Computed values

r²SCAN gives BRh$_2$SrZn$_2$ (P4/mmm, tetragonal) a formation energy of -0.5 eV per atom.
r²SCAN predicts that Am$_3$GaO$_6$ (Cmc2$_1$, orthorhombic) has a formation energy of -3.0 eV per atom.
r²SCAN predicts that AgRh$_3$Sc$_4$ (P4/mmm, tetragonal) has a formation energy of -0.9 eV per atom.
r²SCAN gives CuIrNi$_{14}$ (Amm2, orthorhombic) a formation energy of 0.0 eV per atom.
r2SCAN+rVV10 predicts that Cl$_6$Cu$_2$NaPb (P1, triclinic) has a formation energy of -1.2 eV per atom.
r²SCAN gives FePd$_5$Pt$_2$ (Pbam, orthorhombic) a formation energy of -0.1 eV per atom.
r²SCAN predicts that Ge$_4$Hf$_2$Pd$_4$Sc (Immm, orthorhombic) has a formation energy of -0.8 eV per atom.
r²SCAN predicts that Mg3Pd4Zn4 (I4/mmm) has a formation energy of -0.5 eV per atom.
r2SCAN+rVV10 gives PSe$_4$Th$_5$ (I4/mmm, tetragonal) a formation energy of -1.8 eV per atom.
r2SCAN+U predicts that Cr$_{10}$O$_{15}$Sr (Cmce, orthorhombic) has a formation energy of -2.3 eV per atom.
r²SCAN predicts that Mg$_5$Pd$_2$Zn$_5$ (Immm, orthorhombic) has a formation energy of -0.3 eV per atom.
r2SCAN+rVV10 gives CsGeLiP$_2$ (C2/m, monoclinic) a formation energy of -0.5 eV per atom.